Computed values

bare Cu(111) surface, surface Cu atom (bonded to 9 Cu, and to N of the adsorbate; 0.2 Å above the adsorbate-free surface's top heavy atom; one of 2 alike) beside intact adsorbed Sb(NMe2)3, 1.14 nm⁻² coverage; PBEsol ΔSCF on r²SCAN+rVV10 geometries (remark: its lab check passed, but had no case like this); Cu 2p3/2 BE (vs. EF, one-point calibration to experiment) 932.57 eV; Cu 2p3/2 core-level shift with respect to the substrate line -0.24 eV